Relaxed structures from a DFT study of these cases:
- a Si dangling bond (backed by two N and one O) with Al in place of the Si near the interface of Si4O5N2 on Si(001)
- a Si dangling bond (backed by two N and one O) near the interface of Si4O5N2 on Si(001)

They can include metastable forms and reference structures, such as a clean host or a free molecule. Learned potentials proposed many of the starting structures, and made any amorphous part.

A periodic cell (AlH5N22O54Si153), relaxed in r2SCAN:
235
Lattice="11.5491 0 0 0 11.5491 0 -0.5436 -0.5228 28.8671" pbc="T T T"
O 10.907 7.29 0.154
O 0.395 11.348 0.298
O 3.304 11.322 0.314
Si 10.3 11.411 0.5
Si 9.298 3.84 0.57
O 5.158 6.02 0.589
Si 4.578 7.53 0.643
Si 4.947 11.245 0.612
Si 2.202 3.556 0.656
Si 5.203 3.281 0.823
Si 9.461 7.443 0.992
Si 2.276 7.585 1.004
Si 1.847 11.349 1.114
Si 9.558 1.784 1.809
O 5.548 8.068 1.839
Si 5.473 5.233 2.036
Si 1.792 5.525 2.018
Si 9.548 9.573 1.957
Si 5.484 1.45 2.128
Si 1.837 1.823 2.23
Si 9.372 5.516 2.226
Si 5.529 9.661 2.281
Si 1.817 9.419 2.371
Si 7.579 1.716 3.261
Si 11.35 1.855 3.408
Si 7.386 5.603 3.418
Si 11.399 5.557 3.423
Si 7.611 9.65 3.386
Si 3.646 5.558 3.502
Si 11.336 9.45 3.508
Si 3.696 1.72 3.628
Si 3.684 9.564 3.736
Si 7.489 3.646 4.733
Si 7.491 7.609 4.703
Si 7.574 -0.069 4.817
Si 11.349 7.495 4.81
Si 11.355 11.443 4.779
Si 3.692 3.683 4.913
Si 11.371 3.7 4.856
Si 3.692 7.511 4.871
Si 3.634 11.444 5.051
Si 9.399 7.531 6.134
Si 9.469 -0.11 6.191
Si 1.738 3.68 6.235
Si 5.635 3.67 6.216
Si 9.406 3.698 6.161
Si 1.728 7.531 6.185
Si 5.633 7.555 6.183
Si 5.649 11.425 6.223
Si 1.658 11.432 6.252
Si 9.408 5.628 7.539
Si 1.697 9.472 7.535
Si 9.433 9.476 7.509
Si 1.71 1.777 7.612
Si 5.613 1.766 7.597
Si 9.442 1.79 7.569
Si 1.735 5.626 7.577
Si 5.639 5.626 7.552
Si 5.607 9.479 7.552
Si 3.664 1.751 8.925
Si 7.525 1.759 8.947
Si 3.689 5.633 8.916
Si 11.343 5.632 8.925
Si 3.638 9.493 8.87
Si 7.527 9.488 8.911
Si 11.344 9.483 8.904
Si 11.349 1.778 8.959
Si 7.523 5.631 8.95
Si -0.192 -0.163 10.312
Si 3.648 -0.173 10.286
Si 7.511 -0.161 10.323
Si -0.192 3.696 10.293
Si 3.669 3.679 10.262
Si 7.508 3.684 10.28
Si -0.189 7.587 10.275
Si 3.647 7.596 10.257
Si 7.518 7.583 10.284
Si 1.752 3.669 11.634
Si 5.581 3.679 11.631
Si 9.423 3.651 11.623
Si 9.448 7.609 11.636
Si 5.568 7.658 11.615
Si 1.747 -0.173 11.683
Si 5.553 -0.165 11.668
Si 9.441 -0.157 11.689
Si 1.732 7.563 11.658
Si 5.503 5.689 12.847
Si 9.456 5.62 12.855
Si 1.748 1.759 13.042
Si 5.557 1.753 13.024
Si 1.72 5.594 12.971
Si 9.432 1.763 13.057
Si 1.783 9.466 13.085
Si 5.603 9.519 13.122
Si 9.431 9.494 13.088
Si 7.479 5.758 14.041
Si -0.247 5.461 14.277
Si 3.657 5.671 14.309
Si -0.176 1.721 14.415
Si 7.476 1.714 14.395
Si 3.663 1.814 14.438
Si -0.17 9.428 14.415
Si 3.692 9.471 14.53
Si 7.542 9.609 14.537
Si 7.302 3.85 15.297
Si -0.182 7.387 15.582
Si 7.446 7.517 15.597
Si -0.162 -0.203 15.792
Si 3.742 -0.091 15.829
Si -0.271 3.603 15.827
Si 3.589 3.806 15.751
Si 3.667 7.48 15.859
Si 7.632 -0.027 16.081
Si 9.06 3.81 16.737
Si 5.595 4.452 16.808
Si 9.398 7.037 16.776
Si 1.757 0.186 17.039
Si 5.668 6.813 16.975
Si 1.639 6.889 16.959
H 1.74 1.685 17.053
Si 1.682 4.375 17.073
Si 5.591 -0.021 17.331
N 9.326 5.373 17.404
Si 9.73 -0.036 17.47
O 8.293 2.741 17.793
O 5.378 10.128 18.218
O 6.037 3.97 18.349
O 1.337 7.852 18.273
O 9.692 10.175 18.399
N 5.659 1.358 18.459
O 6.084 7.041 18.538
N 9.457 7.556 18.475
O 10.229 1.118 18.557
Si 6.896 2.621 18.637
O 1.96 3.709 18.556
Si 9.745 5.895 18.96
Si 1.861 -0.042 19.378
O -0.295 5.543 19.405
Al 7.539 7.151 19.428
Si 9.424 8.989 19.46
N 3.575 -0.092 19.626
O 3.438 8.675 19.55
Si 4.451 9.948 19.563
Si 1.837 8.387 19.714
Si 4.542 1.335 19.817
N 1.038 1.49 19.972
Si 1.913 3.046 20.039
N 7.857 8.813 20.049
Si 10.86 1.312 20.06
N 8.549 5.729 20.117
N 1.233 10.006 20.084
O 7.379 2.38 20.155
N 3.474 2.54 20.578
O 1.415 7.122 20.728
O 10.472 8.981 20.745
Si 0.483 5.734 20.831
O 5.423 9.731 20.834
O 7.551 -0.232 20.86
O 10.604 -0.036 20.913
O 10.127 2.484 20.918
O 1.326 4.304 20.984
Si 7.028 9.802 21.105
Si -0.06 10.192 21.198
Si 7.029 1.243 21.284
N 5.351 1.187 21.38
Si 9.015 5.618 21.726
N 10.762 5.876 22.018
H 2.87 0.556 22.101
Si 3.858 1.639 22.091
Si 9.26 2.672 22.306
O 8.655 4.16 22.327
O 7.975 1.693 22.514
O 8.052 6.707 22.465
O 7.31 9.3 22.637
O 0.554 10.387 22.693
O 5.638 7.426 23.334
Si 7.229 7.818 23.291
O 10.219 2.406 23.567
O 3.93 2.069 23.665
H 1.24 4.709 23.743
Si 10.97 6.171 23.705
O 10.816 7.757 24.055
Si 1.029 10.889 24.187
H 7.09 4.366 24.322
N 0.863 5.46 24.307
O 3.228 8.082 24.327
O 2.539 -0.076 24.379
O 9.649 5.555 24.438
O 0.085 0.546 24.682
Si 4.713 7.505 24.663
Si 3.59 1.044 24.926
N 7.835 7.735 24.894
Si 10.506 1.657 24.963
N 0.891 9.478 25.137
N 7.117 4.938 25.155
O 4.61 6.018 25.347
Si 8.385 6.081 25.305
Si 10.915 8.753 25.338
O 4.933 0.283 25.416
O 9.795 9.911 25.428
Si 2.207 8.491 25.543
O 9.217 0.917 25.609
N 5.384 8.611 25.802
O 10.997 2.791 25.99
Si 1.352 5.543 25.963
Si 7.065 8.825 26.01
N 7.278 10.548 26.013
Si 5.737 5.134 26.148
O 3.033 1.938 26.154
O 1.821 7.068 26.217
Si 8.904 11.009 26.241
O 2.48 4.461 26.388
Si 5.943 -0.083 26.65
O 10.885 7.905 26.709
O 2.971 9.368 26.652
N 5.101 3.666 26.786
N 8.871 6.148 26.931
Si 3.406 3.284 27.016
N 0.01 5.254 27.011
Si 4.468 9.091 27.162
O 6.501 1.292 27.306
Si -0.39 3.618 27.36
O 6.294 6.027 27.398
Si 10.458 6.506 27.418
O 7.46 8.374 27.529
O 9.223 10.999 27.835
Si 6.086 2.75 27.922
Si 7.625 6.789 27.931
N 5.107 10.532 27.872
O 0.73 2.826 28.202
O 4.395 7.88 28.213
O 9.902 3.605 28.341
O 7.44 3.447 28.467
H 1.204 7.309 28.52
N 3.196 2.991 28.733

A periodic cell (AlH5N22O54Si153, charge -1, net moment 1 μB), relaxed in r2SCAN:
235
Lattice="11.5491 0 0 0 11.5491 0 -0.5436 -0.5228 28.8671" pbc="T T T"
O 10.908 7.29 0.153
O 0.403 11.344 0.281
O 3.305 11.32 0.303
Si 10.309 11.41 0.502
Si 9.299 3.837 0.571
O 5.159 6.019 0.586
Si 4.579 7.529 0.641
Si 4.948 11.247 0.615
Si 2.205 3.557 0.66
Si 5.205 3.28 0.828
Si 9.464 7.445 0.998
Si 2.279 7.584 1.008
Si 1.851 11.348 1.109
Si 9.56 1.78 1.806
O 5.559 8.073 1.822
Si 5.476 5.233 2.036
Si 1.792 5.523 2.019
Si 9.551 9.576 1.958
Si 5.487 1.448 2.127
Si 1.839 1.821 2.226
Si 9.373 5.513 2.224
Si 5.535 9.662 2.279
Si 1.821 9.42 2.371
Si 7.583 1.718 3.255
Si 11.353 1.852 3.405
Si 7.388 5.603 3.417
Si 11.399 5.558 3.422
Si 7.615 9.65 3.386
Si 3.649 5.557 3.501
Si 11.34 9.449 3.509
Si 3.698 1.72 3.624
Si 3.69 9.563 3.733
Si 7.486 3.645 4.734
Si 7.495 7.608 4.706
Si 7.579 -0.068 4.816
Si 11.349 7.495 4.814
Si 11.359 11.442 4.782
Si 3.692 3.682 4.913
Si 11.371 3.699 4.854
Si 3.693 7.511 4.873
Si 3.64 11.444 5.048
Si 9.401 7.53 6.139
Si 9.472 -0.111 6.192
Si 1.737 3.681 6.234
Si 5.635 3.674 6.218
Si 9.405 3.698 6.159
Si 1.729 7.532 6.187
Si 5.635 7.556 6.184
Si 5.653 11.426 6.223
Si 1.664 11.429 6.252
Si 9.411 5.627 7.538
Si 1.701 9.47 7.537
Si 9.434 9.476 7.509
Si 1.712 1.778 7.61
Si 5.613 1.768 7.596
Si 9.442 1.791 7.567
Si 1.734 5.625 7.576
Si 5.636 5.627 7.551
Si 5.608 9.481 7.551
Si 3.664 1.752 8.925
Si 7.526 1.761 8.945
Si 3.687 5.636 8.918
Si 7.523 5.632 8.948
Si 11.344 5.631 8.926
Si 3.64 9.492 8.875
Si 7.528 9.491 8.912
Si 11.345 9.485 8.905
Si 11.349 1.778 8.957
Si -0.194 -0.161 10.314
Si 3.647 -0.172 10.289
Si 7.509 -0.16 10.324
Si -0.189 3.696 10.294
Si 3.668 3.68 10.263
Si 7.508 3.686 10.279
Si -0.189 7.587 10.277
Si 3.646 7.595 10.264
Si 7.518 7.584 10.285
Si 1.753 3.669 11.635
Si 5.581 3.681 11.629
Si 9.423 3.652 11.622
Si 9.449 7.613 11.634
Si 5.57 7.659 11.615
Si 1.745 -0.171 11.683
Si 5.552 -0.163 11.669
Si 9.439 -0.154 11.69
Si 1.732 7.566 11.658
Si 5.503 5.689 12.847
Si 9.456 5.623 12.853
Si 1.748 1.761 13.045
Si 5.555 1.756 13.023
Si 1.719 5.596 12.97
Si 9.431 1.765 13.058
Si 1.781 9.468 13.083
Si 5.601 9.522 13.122
Si 9.429 9.496 13.089
Si 7.479 5.758 14.043
Si -0.247 5.465 14.279
Si 3.657 5.675 14.311
Si -0.177 1.725 14.417
Si 7.474 1.717 14.397
Si 3.664 1.817 14.44
Si -0.171 9.43 14.416
Si 3.689 9.473 14.532
Si 7.54 9.61 14.541
Si 7.299 3.853 15.302
Si -0.184 7.39 15.583
Si 7.44 7.516 15.599
Si -0.166 -0.201 15.793
Si 3.743 -0.088 15.83
Si -0.271 3.608 15.828
Si 3.59 3.809 15.753
Si 3.664 7.483 15.861
Si 7.632 -0.027 16.08
Si 9.06 3.812 16.737
Si 5.594 4.457 16.811
Si 9.394 7.04 16.771
Si 1.755 0.191 17.037
Si 5.665 6.813 16.976
Si 1.637 6.89 16.958
H 1.73 1.688 17.067
Si 1.681 4.382 17.069
Si 5.593 -0.02 17.329
N 9.323 5.376 17.406
Si 9.728 -0.031 17.467
O 8.295 2.748 17.803
O 5.381 10.133 18.227
O 1.335 7.854 18.276
O 6.033 3.972 18.356
O 9.695 10.183 18.408
N 5.661 1.358 18.463
O 6.081 7.048 18.543
N 9.452 7.56 18.477
O 10.226 1.121 18.562
Si 6.896 2.626 18.639
O 1.959 3.716 18.557
Si 9.744 5.899 18.958
Si 1.86 -0.039 19.373
O -0.297 5.548 19.409
Al 7.543 7.157 19.418
Si 9.423 8.993 19.461
N 3.574 -0.089 19.632
O 3.438 8.679 19.557
Si 4.451 9.952 19.566
Si 1.836 8.39 19.713
Si 4.542 1.337 19.816
N 1.038 1.493 19.975
Si 1.912 3.05 20.036
Si 10.86 1.315 20.06
N 8.549 5.734 20.118
N 7.858 8.816 20.053
N 1.232 10.009 20.085
O 7.376 2.384 20.16
N 3.474 2.544 20.579
O 1.415 7.125 20.732
O 10.47 8.985 20.749
Si 0.483 5.738 20.831
O 5.421 9.734 20.84
O 7.55 -0.229 20.867
O 10.605 -0.031 20.92
O 10.127 2.487 20.921
O 1.326 4.308 20.986
Si 7.027 9.804 21.107
Si -0.06 10.195 21.197
Si 7.027 1.246 21.285
N 5.349 1.19 21.383
Si 9.016 5.621 21.725
N 10.762 5.878 22.02
H 2.866 0.561 22.101
Si 3.855 1.642 22.09
Si 9.258 2.674 22.306
O 8.655 4.163 22.329
O 7.972 1.697 22.516
O 8.056 6.709 22.468
O 7.309 9.302 22.64
O 0.556 10.388 22.693
O 5.64 7.425 23.333
Si 7.23 7.819 23.291
O 10.217 2.406 23.568
O 3.928 2.071 23.665
H 1.237 4.709 23.742
Si 10.971 6.172 23.706
O 10.817 7.758 24.054
Si 1.03 10.89 24.187
H 7.091 4.372 24.32
N 0.864 5.461 24.306
O 3.23 8.08 24.324
O 2.54 -0.075 24.379
O 9.65 5.558 24.44
O 0.086 0.548 24.681
Si 4.716 7.505 24.664
Si 3.592 1.046 24.926
N 7.837 7.738 24.895
Si 10.507 1.659 24.965
N 0.892 9.478 25.135
N 7.119 4.941 25.155
O 4.613 6.018 25.347
Si 8.386 6.083 25.308
Si 10.916 8.754 25.338
O 4.934 0.284 25.413
O 9.797 9.913 25.425
Si 2.209 8.491 25.54
O 9.22 0.918 25.61
N 5.385 8.613 25.8
O 11.002 2.794 25.987
Si 1.353 5.543 25.963
Si 7.066 8.827 26.011
N 7.28 10.55 26.01
O 3.034 1.941 26.152
Si 5.74 5.135 26.151
O 1.822 7.069 26.213
Si 8.906 11.009 26.244
O 2.482 4.462 26.384
Si 5.943 -0.083 26.65
O 2.974 9.372 26.645
O 10.886 7.905 26.707
N 5.103 3.667 26.785
N 8.873 6.151 26.931
Si 3.409 3.285 27.02
N 0.011 5.255 27.009
Si 4.469 9.092 27.162
O 6.501 1.294 27.3
Si -0.387 3.618 27.361
O 6.298 6.03 27.396
Si 10.46 6.507 27.42
O 7.461 8.375 27.527
O 9.226 10.996 27.834
Si 6.086 2.75 27.926
Si 7.628 6.791 27.937
N 5.108 10.531 27.869
O 0.739 2.832 28.197
O 4.388 7.873 28.201
O 9.901 3.601 28.335
O 7.445 3.447 28.457
H 1.206 7.311 28.525
N 3.2 2.992 28.731

A periodic cell (AlH5N22O54Si153), relaxed in HSE06:
235
Lattice="11.5491 0 0 0 11.5491 0 -0.5436 -0.5228 28.8671" pbc="T T T"
O 10.911 7.278 0.152
O 0.39 11.349 0.325
O 3.299 11.316 0.334
Si 10.298 11.409 0.523
Si 9.3 3.827 0.574
O 5.157 6.026 0.611
Si 4.94 11.242 0.621
Si 2.202 3.562 0.667
Si 4.578 7.534 0.669
Si 5.188 3.288 0.829
Si 9.47 7.439 0.989
Si 2.277 7.581 1.033
Si 1.845 11.348 1.132
Si 9.563 1.782 1.828
O 5.547 8.07 1.861
Si 1.798 5.522 2.042
Si 9.553 9.566 1.969
Si 5.479 1.453 2.131
Si 5.468 5.234 2.051
Si 1.843 1.826 2.241
Si 9.377 5.511 2.225
Si 5.528 9.663 2.295
Si 1.816 9.419 2.389
Si 7.577 1.715 3.266
Si 11.356 1.856 3.42
Si 7.391 5.598 3.424
Si 11.399 5.554 3.433
Si 7.614 9.647 3.393
Si 3.649 5.559 3.521
Si 11.336 9.447 3.523
Si 3.7 1.72 3.638
Si 3.685 9.566 3.749
Si 7.491 3.643 4.739
Si 7.493 7.606 4.707
Si 7.576 -0.07 4.821
Si 11.35 7.492 4.819
Si 11.357 11.444 4.787
Si 3.697 3.681 4.924
Si 11.373 3.7 4.866
Si 3.694 7.513 4.883
Si 3.636 11.446 5.061
Si 9.399 7.529 6.139
Si 9.47 -0.109 6.194
Si 1.74 3.68 6.242
Si 5.64 3.669 6.224
Si 9.407 3.696 6.167
Si 1.729 7.53 6.192
Si 5.637 7.554 6.189
Si 5.653 11.424 6.228
Si 1.658 11.432 6.258
Si 9.409 5.627 7.543
Si 1.699 9.472 7.538
Si 9.434 9.476 7.511
Si 1.712 1.777 7.617
Si 5.617 1.764 7.601
Si 9.443 1.789 7.573
Si 1.737 5.626 7.583
Si 5.642 5.626 7.556
Si 5.611 9.479 7.555
Si 3.666 1.75 8.925
Si 7.528 1.758 8.949
Si 3.691 5.634 8.918
Si 11.344 5.632 8.927
Si 3.64 9.493 8.87
Si 7.53 9.489 8.913
Si 11.345 9.484 8.904
Si 11.35 1.778 8.96
Si 7.525 5.631 8.953
Si -0.19 -0.163 10.311
Si 3.649 -0.174 10.286
Si 7.514 -0.162 10.324
Si -0.19 3.696 10.292
Si 3.671 3.678 10.26
Si 7.511 3.684 10.278
Si -0.187 7.588 10.273
Si 3.648 7.597 10.256
Si 7.521 7.583 10.284
Si 1.753 3.669 11.631
Si 5.584 3.677 11.625
Si 9.426 3.651 11.62
Si 9.451 7.612 11.633
Si 5.57 7.66 11.61
Si 1.748 -0.173 11.681
Si 5.555 -0.166 11.666
Si 9.443 -0.156 11.688
Si 1.733 7.565 11.655
Si 9.462 5.622 12.846
Si 5.505 5.688 12.834
Si 1.748 1.761 13.038
Si 5.559 1.753 13.019
Si 1.721 5.596 12.965
Si 9.435 1.765 13.052
Si 1.782 9.466 13.082
Si 5.604 9.519 13.118
Si 9.433 9.496 13.086
Si 7.481 5.759 14.023
Si -0.244 5.466 14.272
Si 3.662 5.668 14.296
Si -0.175 1.726 14.409
Si 7.478 1.715 14.387
Si 3.664 1.813 14.429
Si -0.17 9.43 14.413
Si 3.693 9.47 14.523
Si 7.543 9.612 14.531
Si 7.307 3.855 15.282
Si -0.18 7.388 15.58
Si 7.449 7.512 15.578
Si 3.591 3.807 15.737
Si -0.164 -0.198 15.785
Si 3.739 -0.09 15.818
Si -0.271 3.611 15.818
Si 3.675 7.472 15.84
Si 7.628 -0.022 16.074
Si 9.059 3.818 16.729
Si 5.598 4.453 16.788
Si 9.394 7.033 16.768
Si 1.651 6.883 16.943
Si 1.756 0.205 17.024
H 1.739 1.704 17.017
Si 5.676 6.809 16.955
Si 1.686 4.375 17.058
Si 5.582 -0.014 17.325
N 9.327 5.375 17.405
Si 9.726 -0.029 17.462
O 8.284 2.74 17.768
O 5.373 10.142 18.214
O 6.034 3.967 18.326
O 1.373 7.843 18.26
N 5.649 1.366 18.444
O 9.68 10.177 18.38
O 1.958 3.713 18.542
O 6.098 7.044 18.513
N 9.442 7.564 18.461
O 10.224 1.115 18.556
Si 6.891 2.621 18.617
Si 9.741 5.909 18.959
Si 1.861 -0.032 19.363
O -0.301 5.565 19.405
Al 7.542 7.164 19.415
Si 9.42 8.999 19.448
N 3.573 -0.081 19.614
O 3.448 8.686 19.555
Si 4.451 9.963 19.56
Si 1.85 8.39 19.702
Si 4.538 1.346 19.804
N 1.038 1.497 19.956
Si 1.91 3.054 20.026
N 7.858 8.824 20.045
Si 10.863 1.309 20.056
O 7.379 2.372 20.13
N 8.55 5.752 20.119
N 1.239 10.009 20.061
N 3.467 2.545 20.569
O 1.418 7.132 20.718
O 10.479 8.988 20.719
Si 0.482 5.749 20.825
O 5.425 9.747 20.826
O 7.549 -0.228 20.879
O 10.621 -0.04 20.905
O 10.13 2.467 20.929
O 1.322 4.316 20.966
Si 7.026 9.806 21.106
Si -0.047 10.189 21.181
Si 7.024 1.252 21.27
N 5.347 1.203 21.359
Si 9.019 5.631 21.726
N 10.766 5.895 22.017
H 2.874 0.553 22.088
Si 3.856 1.64 22.078
Si 9.257 2.672 22.307
O 8.675 4.165 22.313
O 7.956 1.716 22.502
O 8.045 6.705 22.47
O 7.298 9.291 22.632
O 0.569 10.372 22.677
O 5.63 7.425 23.341
Si 7.218 7.814 23.291
O 10.192 2.396 23.582
O 3.936 2.059 23.653
H 1.245 4.73 23.73
Si 10.965 6.178 23.707
O 10.81 7.758 24.07
Si 1.029 10.88 24.174
H 7.091 4.364 24.334
N 0.851 5.458 24.308
O 3.23 8.071 24.338
O 2.529 -0.065 24.37
O 9.639 5.564 24.428
O 0.067 0.526 24.656
Si 4.715 7.5 24.675
Si 3.591 1.043 24.918
N 7.822 7.737 24.896
Si 10.501 1.639 24.968
N 0.894 9.473 25.131
N 7.12 4.939 25.163
Si 8.381 6.088 25.302
O 4.922 0.27 25.417
O 4.622 6.016 25.359
Si 10.919 8.749 25.352
Si 2.205 8.479 25.547
O 9.793 9.895 25.467
O 9.224 0.9 25.631
N 5.378 8.607 25.816
O 11.012 2.761 25.998
Si 1.345 5.533 25.961
Si 7.058 8.823 26.018
N 7.273 10.545 26.03
O 3.047 1.945 26.144
Si 5.746 5.134 26.159
O 1.816 7.055 26.216
Si 8.901 10.998 26.268
O 2.475 4.456 26.383
Si 5.928 -0.09 26.655
O 10.905 7.895 26.717
O 2.965 9.348 26.662
N 5.102 3.67 26.797
N 8.877 6.158 26.924
Si 3.408 3.287 27.015
N 0.003 5.239 27.006
Si 4.461 9.084 27.176
O 6.472 1.288 27.311
Si -0.397 3.604 27.36
O 6.306 6.019 27.41
Si 10.463 6.499 27.417
O 7.458 8.369 27.531
Si 6.073 2.745 27.933
Si 7.635 6.789 27.929
N 5.094 10.528 27.88
O 9.215 10.995 27.862
O 0.713 2.835 28.23
O 4.39 7.886 28.24
O 9.879 3.586 28.32
O 7.427 3.418 28.498
H 1.21 7.286 28.544
N 3.188 2.997 28.731

A periodic cell (AlH5N22O54Si153, charge -1, net moment 1 μB), relaxed in HSE06:
235
Lattice="11.5491 0 0 0 11.5491 0 -0.5436 -0.5228 28.8671" pbc="T T T"
O 10.912 7.278 0.151
O 0.397 11.345 0.309
O 3.3 11.313 0.323
Si 10.306 11.409 0.525
Si 9.302 3.824 0.576
O 5.159 6.025 0.607
Si 4.94 11.243 0.624
Si 2.205 3.563 0.671
Si 4.579 7.532 0.666
Si 5.189 3.287 0.833
Si 9.472 7.441 0.995
Si 2.28 7.579 1.036
Si 1.847 11.347 1.127
Si 9.566 1.779 1.827
O 5.559 8.076 1.843
Si 1.799 5.519 2.043
Si 9.556 9.569 1.971
Si 5.481 1.451 2.13
Si 5.471 5.234 2.051
Si 1.844 1.824 2.237
Si 9.378 5.509 2.225
Si 5.533 9.663 2.293
Si 1.819 9.42 2.388
Si 7.58 1.716 3.261
Si 11.359 1.854 3.418
Si 7.392 5.598 3.423
Si 11.4 5.555 3.433
Si 7.617 9.648 3.393
Si 3.651 5.558 3.52
Si 11.339 9.447 3.524
Si 3.701 1.72 3.635
Si 3.69 9.564 3.746
Si 7.488 3.642 4.739
Si 7.497 7.606 4.71
Si 7.581 -0.069 4.821
Si 11.35 7.491 4.823
Si 11.361 11.442 4.79
Si 3.696 3.681 4.924
Si 11.372 3.699 4.865
Si 3.694 7.512 4.884
Si 3.641 11.445 5.059
Si 9.402 7.529 6.144
Si 9.473 -0.11 6.196
Si 1.74 3.681 6.241
Si 5.639 3.672 6.226
Si 9.405 3.696 6.165
Si 1.73 7.531 6.194
Si 5.639 7.555 6.189
Si 5.657 11.425 6.228
Si 1.664 11.429 6.259
Si 9.412 5.625 7.541
Si 1.702 9.47 7.541
Si 9.435 9.476 7.51
Si 1.713 1.777 7.614
Si 5.616 1.766 7.6
Si 9.443 1.79 7.57
Si 1.737 5.625 7.581
Si 5.639 5.627 7.555
Si 5.612 9.481 7.555
Si 3.666 1.751 8.926
Si 7.528 1.759 8.948
Si 3.69 5.636 8.92
Si 11.345 5.631 8.927
Si 3.643 9.493 8.876
Si 7.532 9.491 8.913
Si 11.347 9.485 8.905
Si 11.35 1.778 8.958
Si 7.526 5.633 8.95
Si -0.192 -0.161 10.313
Si 3.649 -0.172 10.29
Si 7.512 -0.161 10.325
Si -0.187 3.696 10.293
Si 3.67 3.68 10.261
Si 7.511 3.685 10.277
Si -0.187 7.588 10.275
Si 3.648 7.596 10.263
Si 7.521 7.585 10.284
Si 1.754 3.67 11.632
Si 5.584 3.679 11.623
Si 9.426 3.652 11.618
Si 9.451 7.616 11.631
Si 5.572 7.662 11.611
Si 1.746 -0.17 11.682
Si 5.554 -0.163 11.666
Si 9.442 -0.153 11.688
Si 1.732 7.567 11.654
Si 9.462 5.625 12.844
Si 5.505 5.688 12.834
Si 1.749 1.762 13.04
Si 5.558 1.756 13.017
Si 1.721 5.598 12.964
Si 9.433 1.767 13.053
Si 1.781 9.468 13.08
Si 5.603 9.522 13.118
Si 9.431 9.498 13.086
Si 7.481 5.76 14.025
Si -0.244 5.469 14.273
Si 3.662 5.672 14.297
Si -0.176 1.73 14.412
Si 7.476 1.719 14.389
Si 3.666 1.817 14.431
Si -0.171 9.432 14.414
Si 3.689 9.472 14.523
Si 7.541 9.613 14.535
Si 7.305 3.858 15.287
Si -0.182 7.391 15.581
Si 7.445 7.513 15.579
Si 3.592 3.81 15.739
Si -0.167 -0.195 15.785
Si 3.74 -0.087 15.819
Si -0.271 3.616 15.819
Si 3.673 7.476 15.841
Si 7.629 -0.021 16.072
Si 9.059 3.82 16.729
Si 5.597 4.457 16.791
Si 9.391 7.036 16.763
Si 1.65 6.885 16.941
Si 1.754 0.209 17.022
H 1.73 1.708 17.032
Si 5.673 6.81 16.957
Si 1.686 4.382 17.054
Si 5.584 -0.012 17.322
N 9.324 5.379 17.408
Si 9.724 -0.026 17.459
O 8.286 2.747 17.779
O 5.376 10.147 18.222
O 6.03 3.969 18.333
O 1.371 7.845 18.263
N 5.65 1.367 18.448
O 9.683 10.185 18.389
O 1.957 3.72 18.544
O 6.095 7.05 18.518
N 9.437 7.568 18.463
O 10.222 1.117 18.561
Si 6.891 2.625 18.618
Si 9.74 5.912 18.957
Si 1.86 -0.029 19.358
O -0.302 5.57 19.409
Al 7.546 7.17 19.406
Si 9.42 9.003 19.448
N 3.571 -0.078 19.621
O 3.447 8.69 19.562
Si 4.451 9.967 19.563
Si 1.849 8.393 19.701
Si 4.538 1.348 19.803
N 1.037 1.501 19.959
Si 1.909 3.058 20.023
N 7.859 8.827 20.049
Si 10.863 1.312 20.056
O 7.376 2.376 20.135
N 8.551 5.756 20.121
N 1.238 10.013 20.062
N 3.467 2.548 20.57
O 1.418 7.136 20.722
O 10.478 8.992 20.723
Si 0.483 5.752 20.825
O 5.423 9.75 20.832
O 7.548 -0.225 20.886
O 10.623 -0.034 20.911
O 10.129 2.47 20.931
O 1.322 4.32 20.969
Si 7.025 9.808 21.107
Si -0.046 10.192 21.181
Si 7.022 1.255 21.272
N 5.345 1.205 21.362
Si 9.02 5.634 21.725
N 10.766 5.896 22.019
H 2.869 0.558 22.088
Si 3.853 1.643 22.077
Si 9.255 2.674 22.307
O 8.675 4.169 22.316
O 7.953 1.72 22.505
O 8.049 6.707 22.474
O 7.297 9.292 22.635
O 0.57 10.374 22.677
O 5.631 7.424 23.341
Si 7.22 7.816 23.293
O 10.19 2.395 23.583
O 3.934 2.061 23.653
H 1.246 4.732 23.728
Si 10.966 6.178 23.707
O 10.811 7.759 24.069
Si 1.029 10.881 24.174
H 7.095 4.366 24.333
N 0.853 5.459 24.308
O 3.232 8.069 24.335
O 2.529 -0.064 24.371
O 9.641 5.566 24.431
O 0.069 0.528 24.657
Si 4.717 7.5 24.676
Si 3.592 1.045 24.918
N 7.823 7.739 24.896
Si 10.501 1.641 24.969
N 0.895 9.473 25.129
N 7.122 4.941 25.161
Si 8.383 6.09 25.304
O 4.923 0.27 25.414
O 4.624 6.016 25.358
Si 10.92 8.75 25.353
Si 2.207 8.479 25.544
O 9.794 9.897 25.464
O 9.225 0.9 25.63
N 5.378 8.609 25.814
O 11.014 2.764 25.996
Si 1.346 5.533 25.961
Si 7.058 8.824 26.019
N 7.274 10.546 26.028
O 3.048 1.948 26.142
Si 5.748 5.133 26.161
O 1.817 7.056 26.213
Si 8.902 10.998 26.271
O 2.478 4.457 26.38
Si 5.928 -0.09 26.656
O 10.907 7.896 26.716
O 2.967 9.353 26.654
N 5.104 3.671 26.796
N 8.878 6.162 26.924
Si 3.41 3.288 27.019
N 0.003 5.24 27.003
Si 4.461 9.084 27.176
O 6.472 1.289 27.306
Si -0.395 3.604 27.362
O 6.31 6.022 27.407
Si 10.465 6.5 27.419
O 7.458 8.37 27.53
Si 6.073 2.744 27.938
Si 7.638 6.791 27.935
N 5.095 10.526 27.878
O 9.217 10.993 27.861
O 0.721 2.839 28.225
O 4.383 7.878 28.227
O 9.879 3.584 28.316
O 7.432 3.417 28.488
H 1.215 7.286 28.547
N 3.191 2.998 28.73
